Calculated properties

r²SCAN+rVV10//rev-vdW-DF2 predicts that the reaction TaH3Cp2(g) + 6 SiH2I2(g) → TaSi2(s) + cyclo[CH(SiH3)CHCHCHCH](g) + 3 SiI4(g) + 5/3 CH3CCH(g) + 31/6 H2(g) (remark: this method missed its lab check, putting depositions too far uphill) has a ΔEel for the reaction of 1.83 eV, a reaction Gibbs energy at 200 °C with all gaseous species at partial pressures of 1 bar of -0.35 eV, a reaction Gibbs energy at 300 °C with all gaseous species at partial pressures of 1 bar of -0.78 eV and a reaction Gibbs energy at 400 °C with all gaseous species at partial pressures of 1 bar of -1.21 eV.

r²SCAN+rVV10//rev-vdW-DF2 predicts that the reaction 8/3 MoSi2(s) + Mo(C6H6)2(g) → 11/3 MoC(s) + 16/3 SiC(s) + 3 CH4(g) (remark: this method missed its lab check, putting depositions too far uphill) has a ΔEel for the reaction of -6.38 eV, a reaction Gibbs energy at 200 °C with all gaseous species at partial pressures of 1 bar of -7.68 eV, a reaction Gibbs energy at 300 °C with all gaseous species at partial pressures of 1 bar of -7.87 eV and a reaction Gibbs energy at 400 °C with all gaseous species at partial pressures of 1 bar of -8.06 eV.

optB88-vdW//rev-vdW-DF2 gives the reaction 1/2 [Cu(Me-amd)]2(g) + 1/4 O2(g) → Cu(s) + 2/3 HMe-amd(g) + 1/3 CH3NC(CH3)NCO(g) + 1/6 H2O(g) (HMe-amd: N,N'-dimethylacetamidine, Me-amd: N,N'-dimethylacetamidinate) (remark: this method missed its lab check, putting depositions too far uphill) a ΔEel for the reaction of -1.18 eV, a reaction Gibbs energy at 200 °C with all gaseous species at partial pressures of 1 bar of -1.60 eV, a reaction Gibbs energy at 300 °C with all gaseous species at partial pressures of 1 bar of -1.69 eV and a reaction Gibbs energy at 400 °C with all gaseous species at partial pressures of 1 bar of -1.77 eV.

r²SCAN+rVV10//rev-vdW-DF2 predicts that the reaction Co(Me-amd)2(g) + 7/4 SiH(CH3)3(g) → Co(s) + 7/4 Si(CH3)3(N(C(CH3)(NCH3))(CH3))(g) + 1/4 N2(g) + CH4(g) (Me-amd: N,N'-dimethylacetamidinate) (remark: this method missed its lab check, putting depositions too far uphill) has a ΔEel for the reaction of -2.85 eV, a reaction Gibbs energy at 200 °C with all gaseous species at partial pressures of 1 bar of -2.73 eV, a reaction Gibbs energy at 300 °C with all gaseous species at partial pressures of 1 bar of -2.73 eV and a reaction Gibbs energy at 400 °C with all gaseous species at partial pressures of 1 bar of -2.73 eV.